Task: estimate the r²SCAN result for Al_Zn (next to 2 Pt and 1 Zn) in orthorhombic PtY2Zn3 (Pmm2, orthorhombic) (1 in 24).
Answer: D(E) averaged from about 0.4 eV below to about 0.4 eV above EF 0.594 states/eV per atom

Task: estimate the HSE result for neutral B_i in monoclinic BBrCl4Sc4 (C2/m, monoclinic) (30-atom cell).
Answer: D(E) averaged from about 0.4 eV below to about 0.4 eV above EF 0.209 states/eV per atom

Q: What does GGA-PBEsol give for Y_Ti in hexagonal Se4Ti3 (P6_3/m, hexagonal) (1 in 12)?
A: The D(E) averaged from about 0.4 eV below to about 0.4 eV above EF is 0.601 states/eV per atom.

Task: estimate the r²SCAN result for Te_Sb in hexagonal AsSbSc2 (P6_3/mmc, hexagonal) (1 in 8) (remark: doubtful).
Answer: D(E) averaged from about 0.4 eV below to about 0.4 eV above EF 0.284 states/eV per atom

Task: estimate the HSE result for neutral v_N (site 3 of 4) in tetragonal CN4Nb4Ta (I4mm, tetragonal) (50-atom cell) (remark: doubtful: the average over energy may be far from the value at the Fermi level itself, and can even change the other way).
Answer: D(E) averaged from about 0.4 eV below to about 0.4 eV above EF 0.275 states/eV per atom

Q: What does HSE give for Al_Ga (5-fold site) in orthorhombic AgCa2Cu4Ga3 (C222, orthorhombic) (1 in 9)?
A: The D(E) averaged from about 0.4 eV below to about 0.4 eV above EF is 0.360 states/eV per atom.

Q: What does r²SCAN give for Se_S in hexagonal N2SZr3 (P6_3/mmc, hexagonal) (1 in 6)?
A: The D(E) averaged from about 0.4 eV below to about 0.4 eV above EF is 0.286 states/eV per atom.

Q: What does MS2 give for orthorhombic AgLa2Mg4Pt (Amm2, orthorhombic)?
A: The D(E) averaged from about 0.4 eV below to about 0.4 eV above EF is 0.607 states/eV per atom.

Q: What does r2SCAN-L give for Au_Pd in trigonal Al3IrPd2Y3 (P31m, trigonal) (1 in 6) (remark: doubtful: the average over energy may be far from the value at the Fermi level itself, and can even change the other way)?
A: The D(E) averaged from about 0.4 eV below to about 0.4 eV above EF is 0.694 states/eV per atom.

Task: estimate the HISS result for I_Te (4-fold site) in triclinic AsSnTe3 (P-1, triclinic) (1 in 18).
Answer: D(E) averaged from about 0.4 eV below to about 0.4 eV above EF 0.306 states/eV per atom

Task: estimate the vdW-DF3-opt1 result for neutral v_Zr (site 2 of 3) in trigonal C2Sn2TiZr3 (P3m1, trigonal) (32-atom cell).
Answer: D(E) averaged from about 0.4 eV below to about 0.4 eV above EF 0.377 states/eV per atom

Task: estimate the GGA-PBEsol result for Cd_Mg in orthorhombic AlMg2Pd5 (Pbam, orthorhombic) (1 in 8).
Answer: D(E) averaged from about 0.4 eV below to about 0.4 eV above EF 0.253 states/eV per atom

Task: estimate the r2SCAN+D3(BJ) result for a neutral Ge interstitial in Ca3PdGe3 (Cmcm) (28-atom cell).
Answer: D(E) averaged from about 0.4 eV below to about 0.4 eV above EF 0.333 states/eV per atom

Task: estimate the GGA-PBEsol result for orthorhombic Al4NiPtRu2 (Pmm2, orthorhombic).
Answer: D(E) averaged from about 0.4 eV below to about 0.4 eV above EF 0.295 states/eV per atom

Q: What does GGA-PBEsol give for Bi_Si (6-fold site) in hexagonal Pt2Si3 (P6_3/mmc, hexagonal) (2.38% Bi)?
A: The D(E) averaged from about 0.4 eV below to about 0.4 eV above EF is 0.302 states/eV per atom.

Q: What does r2SCAN+SOC give for neutral v_Hf (16-fold site) in monoclinic C2Hf4Si (P2_1/m, monoclinic) (28-atom cell)?
A: The D(E) averaged from about 0.4 eV below to about 0.4 eV above EF is 0.418 states/eV per atom.